Computed values

When substitutional osmium on the zirconium site in monoclinic ZrO₂ [P2₁/c] (charge +3, spin 1/2, about C1 symmetry, nucleus: Zr with 7 O at 2.04 to 2.30 Å, 3.48 Å from the atom with the most spin) is calculated with HSE06 (remark: not checked against measurements), the CQ(⁹¹Zr) is -36.5 MHz and the asymmetry of the EFG tensor is 0.67.

When substitutional yttrium on the hafnium site next to substitutional lanthanum on the zirconium site in ordered Hf₀.₅Zr₀.₅O₂ [Pc] (polar orthorhombic phase, Hf and Zr in alternate (001) planes, charge -1, spin 1/2, about C1 symmetry, nucleus: Zr with 7 O at 2.03 to 2.31 Å, 2.13 Å from the atom with the most spin) is calculated with PBEsol on HSE06 geometries (remark: this charge is never the stable one; the sign means little, as η is near 1), the CQ(⁹¹Zr) is 33.7 MHz.